Calculated properties

Calculations on Mn on Ti's site in BaTi5O11 in P21/c (site 4e at 0.49 0.17 0.07, in the growth that favours it most) with r²SCAN with HSE06 band edges yield a formation energy with Fermi level in mid gap of -0.05 eV.
With r²SCAN, we obtain for Ti2MnIr2CuGa2 in P-4m2 a quadrupole coupling size (Mn) of 5.30 MHz.
With r²SCAN+rVV10, we obtain for MgSO3·6H2O in R3 a rms displacement along one axis at 0 K (Mg) of 0.058 Å, a rms displacement along one axis at 0 K (H) of 0.136 Å, a rms displacement along one axis at 0 K (S) of 0.056 Å and a rms displacement along one axis at 0 K (O) of 0.075 Å.
With DD-RSH-CAM, we obtain for a substitutional Co impurity at the Cu site in Cu2Al2Te3S in C2 a transition level above valence band (+1/0) of 1.82 eV and a transition level below conduction band (+1/0) of 0.65 eV.